With DFT (r2SCAN), we obtain for the V_Ga[0] defect (site 2 of 3) in Al2Ga3InN6 in #156 (supercell size: 36 atoms) a total magnetic moment per cell of 2.981 μ_B and a largest on-site spin moment of 0.519 μ_B.
Calculations on a neutral Si vacancy in Zn2SiO4 in I-42d (28-atom cell) with DFT (LDA) yield a total magnetic moment per cell of 4 μ_B and a largest on-site spin moment of 0.846 μ_B.
With rev-vdW-DF2, we obtain for the V_Zr[0] defect in Zr2Y2O7 in #227 (supercell size: 44 atoms) a total magnetic moment per cell of 4.001 μ_B and a largest on-site spin moment of 0.507 μ_B.
With vdW-DF-cx, we obtain for the Bi_Si defect in Ni2SiO4 in #227 (1 in every 4 substituted) (remark: doubtful: the moment doesn't fit the electron count, so bands are partly filled on this k-mesh) a total magnetic moment per cell of 15.48 μ_B and a largest on-site spin moment of 1.516 μ_B.
With rev-vdW-DF2, we obtain for the V_C[0] defect (site 2 of 2) in hexagonal graphite (C) (supercell size: 36 atoms) (remark: doubtful: the moment doesn't fit the electron count, so bands are partly filled on this k-mesh) a total magnetic moment per cell of 0.833 μ_B and a largest on-site spin moment of 0.135 μ_B.
With BLYP, we obtain for the V_O[0] defect (site 1 of 5) in NbTaK2O6 in #6 (supercell size: 30 atoms) (remark: doubtful: the moment doesn't fit the electron count, so bands are partly filled on this k-mesh) a total magnetic moment per cell of 0.691 μ_B and a largest on-site spin moment of 0.190 μ_B.
Calculations on the As_Ge defect (site 6 of 7) in Ge7Si5 in #156 (3.57% As substitution) with DFT-PBE (remark: doubtful) yield a total magnetic moment per cell of 0.438 μ_B and a largest on-site spin moment of 0.008 μ_B.
Calculations on the V_In[0] defect (site 1 of 3) in GaInN2 in #156 (supercell size: 36 atoms) with HSE06+D3(BJ) yield a total magnetic moment per cell of 3 μ_B and a largest on-site spin moment of 0.574 μ_B.
With DFT (LDA), we obtain for a vanadium dopant on a hafnium site in HfS3 in #11 (biaxial ε∥ = +1.5% on (001), doping level 1/8) a total magnetic moment per cell of 1 μ_B and a largest on-site spin moment of 1.060 μ_B.
Calculations on a neutral V-on-Si antisite in V6PtSi in Pm-3 (32-atom cell) with DFT-PBE (remark: doubtful: the moment doesn't fit the electron count, so bands are partly filled on this k-mesh) yield a total magnetic moment per cell of 1.777 μ_B and a largest on-site spin moment of 0.061 μ_B.
Calculations on F substituting for O (next to 3 Ni) in Ni3Zn2O8 in P63mc (1 in 16) with DFT (r2SCAN) (remark: doubtful: the moment doesn't fit the electron count, so bands are partly filled on this k-mesh) yield a total magnetic moment per cell of 2.124 μ_B and a largest on-site spin moment of 0.573 μ_B.
Calculations on the V_Zn[0] defect in ZnCdMg2O4 in #156 (supercell size: 32 atoms) with DFT-PBEsol yield a total magnetic moment per cell of 2 μ_B and a largest on-site spin moment of 0.353 μ_B.
Calculations on the P_O defect in Bi2O2S in #139 (1 in every 10 substituted) with r2SCAN+D3(BJ) (remark: doubtful: the moment doesn't fit the electron count, so bands are partly filled on this k-mesh) yield a total magnetic moment per cell of 0.814 μ_B and a largest on-site spin moment of 0.145 μ_B.
With DFT-PBEsol, we obtain for Te substituting for Cl in Cs4F2ICl in P4/m (1 in 4) a total magnetic moment per cell of 1 μ_B.
With DFT-PBEsol, we obtain for the Sn_Ga defect in GaAl3N4 in #221 (1 in every 4 substituted) (remark: doubtful) a total magnetic moment per cell of 0.337 μ_B and a largest on-site spin moment of 0.081 μ_B.
Calculations on the Sb_Sn defect in Sn2GeSiO8 in #5 (1 in every 4 substituted) with DFT (r2SCAN) yield a total magnetic moment per cell of 1 μ_B and a largest on-site spin moment of 0.230 μ_B.
With DFT-PBEsol, we obtain for the V_Cd[0] defect in ZnCdO2 in #156 (supercell size: 36 atoms) (remark: doubtful: the moment doesn't fit the electron count, so bands are partly filled on this k-mesh) a total magnetic moment per cell of 1.777 μ_B and a largest on-site spin moment of 0.243 μ_B.
With DFT (r2SCAN), we obtain for the V_Si[0] defect (site 1 of 2) in GeSi3O8 in #65 (supercell size: 24 atoms) a total magnetic moment per cell of 3.969 μ_B and a largest on-site spin moment of 0.479 μ_B.
With PBE+D3(BJ), we obtain for the V_I[0] defect (2-fold site) in AuLiI4 in #14 (supercell size: 24 atoms) a total magnetic moment per cell of 1.003 μ_B and a largest on-site spin moment of 0.228 μ_B.
With DFT-PBEsol, we obtain for Mg substituting for Al in Sc3Al2N5 in R-3m (25% Mg) (remark: doubtful) a total magnetic moment per cell of 0.000 μ_B and a largest on-site spin moment of 0.000 μ_B.
Calculations on the V_Hf[0] defect in ZrHfO4 in #113 (supercell size: 24 atoms) with DFT (LDA) yield a total magnetic moment per cell of 4 μ_B and a largest on-site spin moment of 0.871 μ_B.
Calculations on the Sb_S defect (next to 5 La) in α-LaS2 (1 in every 16 substituted) with WC (remark: doubtful: the moment doesn't fit the electron count, so bands are partly filled on this k-mesh) yield a total magnetic moment per cell of 0.777 μ_B and a largest on-site spin moment of 0.395 μ_B.
With DFT-PBEsol, we obtain for a neutral Al vacancy (site 2 of 2) in InGaAlN3 in P3m1 (36-atom cell) (remark: doubtful: the moment doesn't fit the electron count, so bands are partly filled on this k-mesh) a total magnetic moment per cell of 2.499 μ_B and a largest on-site spin moment of 0.449 μ_B.
Calculations on Bi substituting for Pb in α-PbF2 in Pnma (1 in 8) with DFT (LDA) (remark: doubtful) yield a total magnetic moment per cell of 0.001 μ_B and a largest on-site spin moment of 0.000 μ_B.
Calculations on a neutral H interstitial in BaPdF4 in I4/mcm (24-atom cell) with DFT-PBEsol yield a total magnetic moment per cell of 0.999 μ_B and a largest on-site spin moment of 0.829 μ_B.
With DFT-PBEsol, we obtain for Cl substituting for O (site 4 of 4) in TaNbV2O10 in P4 (1 in 20) (remark: doubtful: the moment doesn't fit the electron count, so bands are partly filled on this k-mesh) a total magnetic moment per cell of 0.763 μ_B and a largest on-site spin moment of 0.144 μ_B.
Calculations on the Sb_S defect (site 1 of 5) in Zn6S5Se in #8 (1 in every 10 substituted) with DFT-PBE (remark: doubtful: the moment doesn't fit the electron count, so bands are partly filled on this k-mesh) yield a total magnetic moment per cell of 0.556 μ_B and a largest on-site spin moment of 0.101 μ_B.
Calculations on the V_Si[0] defect in willemite-II Si3N4 (supercell size: 28 atoms) with PBEsol+D3(BJ) yield a total magnetic moment per cell of 4 μ_B and a largest on-site spin moment of 0.236 μ_B.
Calculations on the V_As[0] defect in In4Sb3As in #215 (supercell size: 32 atoms) with PBE0 yield a total magnetic moment per cell of 1 μ_B and a largest on-site spin moment of 0.029 μ_B.
With RPBE, we obtain for the Sr_i[0] defect in Hf2SrBaO6 in #65 (supercell size: 30 atoms) (remark: doubtful) a total magnetic moment per cell of 0.221 μ_B and a largest on-site spin moment of 0.053 μ_B.
Calculations on the N_O defect in α-quartz GeO2 in #152 (5.56% N substitution) with DFT-PBEsol yield a total magnetic moment per cell of 1 μ_B.
With DFT-PBEsol, we obtain for the V_Al[0] defect (site 1 of 3) in Al3GaO6 in #146 (supercell size: 40 atoms) a total magnetic moment per cell of 3 μ_B and a largest on-site spin moment of 0.345 μ_B.